Computed values

formula; symmetry; case; functional; remark; result
L21 NbRu2Al; -; chromium atom occupying an aluminum lattice site, site fraction 1/8; DFT-r2SCAN; -; "DOS near EF (about ±0.4 eV) 0.186 states/eV per atom; spin polarization around the Fermi energy 59.04 %; net spin magnetic moment per cell 3 μB; largest on-site spin moment 2.948 μB"
Mg2Cd2ZnS5; Imm2; (100) surface, 4.0 Å film; HSE12s+SOC; -; calculated band gap Eg 3.64 eV
La2Rh2Pd4B (lanthanum rhodium palladium boride); P4/mmm; neutral palladium-site vacancy (13-fold site), supercell of 36 atoms; HISS; -; DOS near EF (about ±0.4 eV) 0.155 states/eV per atom
magnesium iron hydride (Mg2FeH6); Fm-3m; neutral iron-site vacancy, 36-atom supercell, elemental reference states; MACE-MPA-0 (machine-learned potential); -; E_form 4.91 eV
K2AuI2Br3; P1; -; DFT-r2SCAN; -; V/N 37.4 Å³ per atom
Hf2WTiO8 (hafnium tungsten titanium oxide); C2; neutral hafnium-site vacancy, supercell of 36 atoms; DFT-HSE06; doubtful; "net spin magnetic moment per cell 0.000 μB; largest on-site spin moment 0.763 μB"
Ba-Mg-Al compound BaMg6Al2; P4/mmm; -; DFT (LDA); -; "DOS near EF (about ±0.4 eV) 0.425 states/eV per atom; isotropic shear modulus μ (Hill approximation) 25.98 GPa; isotropic Young's modulus in the Voigt–Reuss–Hill (VRH) scheme 64.35 GPa; elastic stiffness coefficient c11 77.76 GPa; elastic stiffness coefficient c12 16.15 GPa; elastic stiffness coefficient c13 32.24 GPa"
NiAlNO; P4/nmm; -; DFT-PBEsol; without LO-TO splitting; highest Γ-point phonon frequency 824 cm^-1
W-Cu compound WCu4; Pm; -; r²SCAN+D3(BJ)-ATM; -; DOS near EF (about ±0.4 eV) 0.568 states/eV per atom
BiSb3Se4Te2; P1; -; BEEF-vdW; -; "calculated largest gap near EF 0.730 eV; calculated E_gap (HOMO-LUMO) 0.730 eV"
ZrVTe4 (zirconium vanadium telluride); -; bromine atom occupying a tellurium lattice site (next to 1 V and 2 Zr) in a sheet, site fraction 1/24; DFT-PBEsol; -; "DOS near EF (about ±0.4 eV) 0.584 states/eV per atom; spin polarization around the Fermi energy 35.48 %; largest on-site spin moment 1.604 μB"
CrMn2C (chromium manganese carbide); Cmcm; (110) surface, d_slab = 5.1 Å; PBEsol+DMFT; -; "maximum long-time d-shell magnetic moment in the paramagnetic phase 3.498 μB; largest instantaneous d-electron local moment 3.670 μB"
AlB2-type zirconium diboride; -; bromine atom occupying a boron lattice site, site fraction 1/16; vdW-DF-cx; -; DOS near EF (about ±0.4 eV) 0.225 states/eV per atom
Nb-V-Mo compound NbVMo6; P4/mmm; titanium atom occupying a niobium lattice site, site fraction 1/4; DFT-PBEsol; -; DOS near EF (about ±0.4 eV) 0.572 states/eV per atom
Mg3Cd4Se2Te5; P1; -; DFT-HSE06; -; "calculated largest gap near EF 2.025 eV; calculated E_gap (HOMO-LUMO) 2.025 eV"
AuInTe4; P-1; -; HSE12s; doubtful; DOS near EF (about ±0.4 eV) 0.193 states/eV per atom